bare Ru(0001) vs. amorphous Si3N4, NH2 and NH densities 4.3 and 4.3 nm⁻², initial uptake of bis(ethylcyclopentadienyl)ruthenium after the inhibitor 2,2,6,6-tetramethyl-3,5-heptanedione (enol) (100 Pa; a layer with a one-molecule gap in each cell wherever it stays), precursor pressure of 10 Pa by transition-state theory on r2SCAN+rVV10 (no better than guessing on published processes) (remark: this method missed its lab check on sticking probabilities; first steps on ideal surfaces, not a film's selectivity; one patch of a glass that a learned potential made; the slab has a lower form; this approach missed its lab check on selectivity; uptake on Ru(0001) is rough; uptake on Si3N4 is rough) => log10[uptake rate on Ru(0001) / uptake rate on Si3N4] at 150 °C 24.2, log10[uptake rate on Ru(0001) / uptake rate on Si3N4] at 250 °C 20.6, log10[uptake rate on Ru(0001) / uptake rate on Si3N4] at 350 °C 17.9